First-principles data

With r2SCAN+U+rVV10, we obtain for MnTl2GeBr6 [No. 148] a spacing between the uppermost valence band and the next one of like spin of 0.29 eV.
Calculations on LiCm2HO3 [Immm] with r2SCAN yield a spacing between the uppermost valence band and the next one of like spin of 0.55 eV.